Simulation summary

PBEsol on rescaled r²SCAN geometries predicts that the Ru_Cu + O_i defect complex in copper dialuminide (CuAl₂) in I4/mcm, no. 140 (structure: θ phase, supercell size: 96 sites) (remark: not checked against measurements; may not be converged with the k-mesh; only an order of magnitude, with no vibrational entropy) has a base-10 logarithm of the mass-action constant for pair formation at 100 °C (dilute solution, concentrations per host atom) of 3.0 and a base-10 logarithm of the mass-action constant for pair formation at 400 °C (dilute solution, concentrations per host atom) of 2.4.
PBEsol on rescaled r²SCAN geometries gives the H-H pair (interstitial H) in Mo in Im-3m (108-site supercell) (remark: not checked against measurements; only an order of magnitude, with no vibrational entropy) a base-10 logarithm of the mass-action constant for pair formation at 100 °C (dilute solution, concentrations per host atom) of 0.3 and a base-10 logarithm of the mass-action constant for pair formation at 400 °C (dilute solution, concentrations per host atom) of 0.2.
RPBE on rescaled r²SCAN geometries gives the W-H pair (W on Ru's site and interstitial H) in Ru in P63/mmc (96-site supercell) (remark: not checked against measurements; only an order of magnitude, with no vibrational entropy) a base-10 logarithm of the mass-action constant for pair formation at 100 °C (dilute solution, concentrations per host atom) of 1.5 and a base-10 logarithm of the mass-action constant for pair formation at 400 °C (dilute solution, concentrations per host atom) of 1.4.
r2SCAN predicts that the Mn_Co + O_i defect complex in cobalt metal (Co) in Fm-3m, no. 225 (periodic simulation cell of 108 sites) (remark: not checked against measurements; r2SCAN overstates cobalt's moment; the functionals find different magnetic states; only an order of magnitude, with no vibrational entropy) has a base-10 logarithm of the mass-action constant for pair formation at 100 °C (dilute solution, concentrations per host atom) of 4.7 and a base-10 logarithm of the mass-action constant for pair formation at 400 °C (dilute solution, concentrations per host atom) of 2.9.
PBEsol on rescaled r²SCAN geometries gives the Mn-Mn pair (Mn on Cu's site) in Cu in Fm-3m (108-site supercell) (remark: not checked against measurements; only an order of magnitude, with no vibrational entropy) a base-10 logarithm of the mass-action constant for pair formation at 100 °C (dilute solution, concentrations per host atom) of 2.2 and a base-10 logarithm of the mass-action constant for pair formation at 400 °C (dilute solution, concentrations per host atom) of 1.8.
PBEsol on rescaled r²SCAN geometries predicts that the As–N complex, with As substituting for Si and N sitting off-center in the Ni vacancy, in nickel monosilicide (NiSi) in Pnma, no. 62 (MnP prototype, 96 atoms in the defect-free supercell) (remark: not checked against measurements; may include binding to the vacancy beside N; the interaction reaches far, so further shells and periodic images may matter; only an order of magnitude, with no vibrational entropy) has a base-10 logarithm of the mass-action constant for pair formation at 100 °C (dilute solution, concentrations per host atom) of 4.1 and a base-10 logarithm of the mass-action constant for pair formation at 400 °C (dilute solution, concentrations per host atom) of 2.6.